DFT results

acetic acid adsorbed on bare amorphous InGaZnO4, coverage 0.86 per nm², reacted: split into C2H3O2 (on In and Zn) and H (on O), 1 O-H bond opened
functional: r2SCAN+rVV10
remark: not checked against measurements; one small patch, and a learned potential made the glass; other products may be lower
E_ads for reactive adsorption from the gas phase (negative if exothermic): -2.43 eV

Pd adatom on free-standing single-layer 1T-PtSe2 with a V_Pt monovacancy
functional: r2SCAN+rVV10
remark: this method missed its lab check; may not be converged; the highest hop lies on one face, not in the crossing
penetration transition-state energy vs. free atom: -2.59 eV
ΔE_TS for passing through the sheet (ref. bulk Pd): 1.85 eV
energy difference between the penetration transition state and an adatom on the pristine sheet, positive if the transition state is higher: 0.12 eV

gaseous Si(iPr)4, name: tetraisopropylsilane
functional: PBE0-D3(BJ)//ωB97X-D3(BJ)
remark: not checked against measurements
vertical IP: 8.70 eV
adiabatic ionization energy: 7.96 eV

loss of H⁺ from [Ce(SO4)(H2O)7]⁺ to give [Ce(SO4)(OH)(H2O)6] in water, ligand, in any protonation state: sulfate
functional: r2SCAN-D4/SMD//B3LYP-D4 with no outer waters and a literature proton hydration energy
remark: the same calculation in ωB97M-V/SMD missed its lab check; the method's mean absolute error on like measurements is 4.0 log units; Ce's f orbital was held fixed, which can move it by several kJ/mol
−log₁₀ K_a (T = 25 °C): 9.4

bare AlN(10-10), neutral In atom on Al's site, in-plane supercell area 1.23 nm²
functional: rev-vdW-DF2//r2SCAN+rVV10
remark: r2SCAN+rVV10 missed its lab check
ΔE_seg(L6→L1, the top layer), negative for favourable segregation: -0.81 eV
segregation energy from the 6th to the 2nd atomic layer, negative if favorable: 0.04 eV
total-energy difference E_3rd layer − E_6th layer: -0.18 eV
segregation energy from the sixth to the fourth atomic layer, negative if favourable: -0.02 eV

CO2* on m-HfO2(001) fluorinated with 7.6 bridging F per nm², not dissociated, surface concentration 0.95E14 cm-2
functional: r2SCAN+rVV10
remark: one of several forms of this termination; the surface is metastable, as it has a lower form
deformation energy of the surface: 0.10 eV
adsorbate preparation energy: 0.02 eV
adsorbate-surface interaction energy relative to the deformed fragments: -0.73 eV
change in nonlocal dispersion energy on adsorption: -0.18 eV
ΔZPVE upon adsorption: 0.03 eV
highest adsorbate harmonic frequency: 2420 cm^-1

gas-phase oxidative addition MoCp(CO)(NO) + CH3OH → MoH(CH3O)Cp(CO)(NO)
functional: transition-state theory with Eckart tunneling on PBE0-D3(BJ)//ωB97X-D3(BJ) (ωB97X-V for some structures)
remark: the same calculation in ωB97M-V missed its lab check on rates; may be far slower at low pressure
log10 k at 100 °C (high-pressure limit, k in cm³ molecule⁻¹ s⁻¹): -13.3
log10 k at 200 °C (high-pressure limit, k in cm³ molecule⁻¹ s⁻¹): -13.7
log10 k at 300 °C (high-pressure limit, k in cm³ molecule⁻¹ s⁻¹): -13.8
log10 k at 400 °C (high-pressure limit, k in cm³ molecule⁻¹ s⁻¹): -13.9

a stack of MoSe2, WSe2 and MoSe2 (bottom to top) in AbA BcB AbA stacking, sites lettered from the bottom, anions in capitals, strained to a common lattice
functional: r2SCAN+rVV10
remark: not checked against measurements
lattice constant: 3.303 Å
biaxial strain ε applied to the MoSe2 layer: 0.01 %
biaxial strain ε applied to the WSe2 layer: -0.02 %
interlayer binding energy per interface: 21.47 meV/Å²
change in electrostatic potential from the bottom vacuum to the top vacuum: 0.0 mV
P_2D (out of plane, positive upward): 0.000 pC/m

W_Pd in a-Pd80Si20, average over sites
functional: PBEsol on r2SCAN geometries
remark: not checked against measurements; a learned potential made the glass; only 2 sites gave a value; sites were chosen for an easy hop of the host's atom
E_bind to an adjacent Pd vacancy (> 0 for attraction): -0.27 eV

a-InGaZnO (In:Ga:Zn = 1:2:1), In atom (with a share of the trapped electrons; neighbours O at 2.07, 2.15, 2.41 and 2.58 Å; nearest metal Ga at 2.64 Å; 1.35 Å from the defect) at an O vacancy (charge 0; the missing O was bonded to 3 In and 1 Ga; nearest metals In at 1.3 Å, Ga at 2.0 Å, In at 2.4 Å, In at 2.5 Å and Zn at 3.1 Å)
functional: HSE06 on r2SCAN geometries
remark: such values missed their lab check, which had only other elements; a learned potential made the glass
¹¹⁵In C_Q: -379 MHz
EFG asymmetry parameter η: 0.76

fluorinated α-Al2O3(0001), with 5.1 terminal F and 5.1 bridging F per nm², surface F atom (bonded to Al; level with the surface's top heavy atom; one of 7 alike)
functional: PBEsol ΔSCF on r2SCAN+rVV10 geometries
remark: its lab check passed, but had no case like this
F 1s ionization potential (IP, relative to vacuum, aligned to one experimental line): 692.58 eV

IrSi [Pnma], C_{i} defect, most favorable position, C surrounded by 3 Ir and 2 Si atoms, supplied by CH4 decomposition with H2 evolution
functional: RPBE on rescaled r2SCAN geometries
remark: not checked against measurements
solution energy E_sol excluding zero-point energy: 3.80 eV
zero-point-corrected dissolution energy (zero-point term from r²SCAN): 3.26 eV

amorphous SiOCN with 11% H (modelled as Si40O40N18C10H14), one NH3 molecule, at one cell's bottleneck, in a ring of 10 Si, 3 N and 7 O atoms, centred 2.12 Å from the nearest atom of the undisturbed glass, closest contact H to H 1.96 Å
functional: r2SCAN on r2SCAN+rVV10 geometries
remark: not checked against measurements; the glass is a bond-switching model
energy barrier for permeation from the gas phase to the highest saddle point on the most favourable path through the glass: -0.02 eV
E_a for diffusion (highest transition state on the easiest route through the glass vs. the most stable site): 0.44 eV

tetragonal ZrO2 in P42/nmc with non-compensating O vacancies at 1.56% of the O sites, pseudomorphic to the polar phase's (001) plane biaxially strained by 0%, adopting its own minimum-energy orientation, Zr32O63 cell
functional: r2SCAN+rVV10
cell volume normalized per cation site: 33.84 Å3
σ_in-plane, mean (+ tensile, − compressive): 1.5 GPa

methylated amorphous SiO2 as a model for SiOCH, with 2.8 Si–CH3 nm⁻² and 1.4 OH nm⁻², reaction O-H* + CoCp2 → O-Co(C5H5)* + CpH (CoCp2 = bis(cyclopentadienyl)cobalt), in-plane cell area 1.45 nm²
functional: HSE06-D3(BJ)//r2SCAN+rVV10
remark: not checked against measurements; one patch of a glass that a learned potential made; the slab may have a lower form
reaction energy from the separated reactants to the adsorbed products: -0.36 eV
net reaction energy with reactants and products at infinite separation and the surface annealed: 0.08 eV

a-InGaO (In:Ga = 1:5), In atom (neighbours O at 2.07, 2.12, 2.16, 2.26, 2.29 and 2.52 Å; nearest metal Ga at 2.90 Å; 4.47 Å from the defect) at an O vacancy (charge +1; the missing O was bonded to 3 Ga; nearest metals Ga at 1.6 Å, Ga at 1.8 Å, Ga at 2.1 Å, Ga at 3.2 Å and Ga at 3.9 Å)
functional: LAK on r2SCAN geometries
remark: not checked against measurements; a learned potential made the glass; the isotropic part lacks core polarization; this form is never the stable one in HSE06
¹¹⁵In hyperfine tensor average (A_xx + A_yy + A_zz)/3: 35.6 MHz
principal hyperfine parameter A_ii of ¹¹⁵In (smallest in magnitude): 33.5 MHz
¹¹⁵In hyperfine interaction along the principal axis of second-strongest coupling: 34.2 MHz
principal ¹¹⁵In hyperfine coupling constant of greatest magnitude: 39.2 MHz

hexagonal La2O3 [P-3m1], Pb_{La} defect, chemical potentials referenced to the elemental phases
functional: rev-vdW-DF2 with HSE06 band edges
remark: not checked against measurements
formation energy for E_F in the middle of the band gap: 5.68 eV
preferred defect charge q with the electron chemical potential at mid-gap: -1 e

Ga vacancy near the interface of Al2O3 on GaN(0001), 4.2 Å into GaN from interface 2, N-face GaN (000-1) / Al2O3, 4-fold N coordination
functional: HISS
remark: one site in one model; the defect moves or rebonds away from this site; includes a wider rearrangement of the stack; not converged with the cell's size; a broken-symmetry spin state; the same calculation in HSE06 missed its lab check
effective correlation energy U for defect charge q = +2: -0.53 eV
effective correlation energy U for defect charge q = +1: 0.25 eV

wurtzite GaN alloyed with Mg and Sn at 4.17% and 4.17% of the cation sites, respectively, fully relaxed, single Ga44Mg2Sn2N48 SQS, single domain
functional: r2SCAN
remark: not checked against measurements
piezoelectric tensor element e33: 0.80 C/m²
piezoelectric tensor element e31: -0.43 C/m²
piezoelectric tensor element e15: -0.30 C/m²
clamped-film piezoelectric coefficient e31,f: -0.63 C/m²

pre-reactive complex of the abstraction AlH(CH3)2 + O → Al(CH3)2 + OH in the gas phase, in the S = 1 spin state
functional: ωB97X-D3(BJ)
entropy minus the summed entropies of the isolated reactants, all at 1 bar and 298 K: -100.4 J/(mol K)
Al–O bond length (additional bond between the reactants): 1.75 Å
Mayer bond index of the additional Al–O bond joining the two reactants: 1.08
Hirshfeld fragment charge (first reactant): 0.30 e
spin density summed over the first reactant's atoms: 1.03

amorphous Si3N4 surface with 4.3 NH2 nm⁻² and 4.3 NH nm⁻², reaction N-H* + MoCl5 → N-MoCl4* + HCl at a full inhibitor layer of acetic acid (bound by AcOH + NH2* → C2H3O2* + NH3; 4.3 per nm²), in-plane cell area 1.16 nm²
functional: rev-vdW-DF2//r2SCAN+rVV10
remark: not checked against measurements; its edge-sharing tetrahedra may be unusually reactive; one patch of a glass that a learned potential made; the slab has a lower form
reaction energy from the separated reactants to the separated products: -0.06 eV

bare Co(0001) versus methylated amorphous SiO2 (a model of SiOCH), with 2.8 Si-CH3 and 1.4 OH per nm², initial uptake of bis(ethylcyclopentadienyl)ruthenium after the inhibitor aniline (100 Pa; a layer with a one-molecule gap in each cell wherever it stays), precursor at 10 Pa
functional: transition-state theory on r2SCAN+rVV10 (no better than guessing on published processes)
remark: this method missed its lab check on sticking probabilities; first steps on ideal surfaces, not a film's selectivity; one patch of a glass that a learned potential made; the limits are for a further step that takes 1 s or no time; the slab may have a lower form; this approach missed its lab check on selectivity; uptake on Co(0001) may be too high; uptake on SiOCH is rough
lower limit of log10 of the uptake-rate ratio Co(0001)/SiOCH at 150 °C: 18.8
log10(uptake rate on Co(0001) / uptake rate on SiOCH) at 150 °C, upper limit: 22.8

In_Ta in a-Ru50Ta50, average over sites
functional: r2SCAN
remark: this method missed its lab check; a learned potential made the glass; only 2 sites gave a value; sites were chosen for an easy hop of the host's atom
vacancy-hop activation energy relative to Ta self-diffusion (migration barrier difference minus binding energy): -0.69 eV

wurtzite ZnO [P63mc], Cu on Zn's site next to F on O's site, charge +1, spin 1/2, about Cs symmetry, nucleus: O with 4 Zn at 1.97 to 1.98 Å, 5.05 Å from the atom with the most spin
functional: HSE06
oxygen-17 hyperfine interaction tensor eigenvalue closest to zero: -0.71 MHz
¹⁷O A-tensor eigenvalue of intermediate magnitude: -0.72 MHz
¹⁷O HFC principal value A_ii (greatest in magnitude): -2.64 MHz
core-polarisation term of the isotropic ¹⁷O HFCC: 0.46 MHz

the aqueous cleavage of the Si-N bond of SiF3-N(SiH3)2 (a cluster model of silicon nitride) by OH⁻, 3 further explicit waters, etchant at 1 mol/L, associative path
functional: ωB97M-V/SMD//B3LYP-D4
remark: this method missed its lab check; no saddle was found, so a constrained structure stands in for it
electronic energy of TS1 (Si–O bond formation and H transfer) relative to the separated reactants: -26.7 kJ mol⁻¹

bare TiN(100) slab, reaction Ru(EtCp)2 → C14H17Ru* + H* (by C-H scission, on the surface's metal atoms; Ru(EtCp)2 = bis(ethylcyclopentadienyl)ruthenium) at a full inhibitor layer of bis(dimethylamino)dimethylsilane (bound by SiMe2(NMe2)2 → SiC4H12N* + C2H6N*; 1.1 per nm²), less one molecule per cell,, in-plane cell area 1.78 nm²
functional: r2SCAN+rVV10
remark: not checked against measurements
reaction energy from the separated reactants to the adsorbed products: -1.38 eV

bixbyite In2O3 [Ia-3], Y_{In} defect, charge +1, spin 1/2, on the In site with 6 O at a mean 2.19 Å, about C2 symmetry, nucleus: In with 6 O at 2.15 to 2.18 Å, 2.15 Å from the atom with the most spin
functional: HSE06
remark: the isotropic part lacks core polarization
¹¹⁵In HFC tensor principal value closest to zero: -242 MHz
indium-115 hyperfine tensor eigenvalue with the second-largest absolute value: -249 MHz
principal ¹¹⁵In hyperfine coupling constant of largest magnitude: -268 MHz

a-InZnO (In:Zn = 1:5), H atom (neighbours Zn at 1.69 Å (which has 4 O), Zn at 1.73 Å (3 O); nearest O at 2.31 and 2.50 Å) at interstitial H (charge 0; as H on metal; nearest metals Zn at 1.7 Å, Zn at 1.7 Å, Zn at 2.4 Å, Zn at 2.7 Å and Zn at 2.8 Å)
functional: HSE06 on r2SCAN geometries
remark: a learned potential made the glass; this form is never the stable one in HSE06
one-third of the trace of the ¹H hyperfine tensor: 693 MHz
¹H hyperfine coupling tensor principal component (smallest in magnitude): 692 MHz
¹H hyperfine interaction along the principal axis of second-strongest coupling: 693 MHz
largest-magnitude eigenvalue of the ¹H hyperfine matrix: 695 MHz

shorted MFM stack of NbN(110)/o-Hf0.5Zr0.5O2(001) (Pca21)/NbN(110), film thickness 8 cation planes, ordered cation arrangement, misfit strain taken up by rock-salt NbN, sharp interfaces, no domain walls, P measured from cubic fluorite
functional: LDA on r2SCAN+rVV10 geometries
remark: the same calculation in r2SCAN+rVV10 missed its lab check; includes any change in the interface's bonding
ferroelectric modulation of the electron barrier height (polarisation away from minus towards the electrode): 1.24 eV

CH3NCH2 on the Si-terminated PtSi(011) surface (axes b < a < c)
functional: optB88-vdW//rev-vdW-DF2
remark: the same calculation in rev-vdW-DF2 missed its lab check on binding energies
harmonic Gibbs free energy of adsorption at 10 Pa and 200 °C: -0.64 eV
harmonic Gibbs free energy of adsorption at 10 Pa and 300 °C: -0.37 eV
harmonic Gibbs free energy of adsorption at 10 Pa and 400 °C: -0.11 eV

BCl(a) → B(a) + Cl(a) dissociation step on the Mo(110) facet
functional: RPBE//rev-vdW-DF2
E_a from the adsorbed reactant: 0.63 eV

gaseous AlMe2(nBu), name: butyldimethylaluminium
functional: ωB97X-D3(BJ)
min. Al-C distance (centre to ligand): 1.960 Å
longest Al–C distance from the central atom to a ligand: 1.965 Å
C-Al-C bond angle (min.): 119 deg
largest carbon–aluminum–carbon bond angle: 121 deg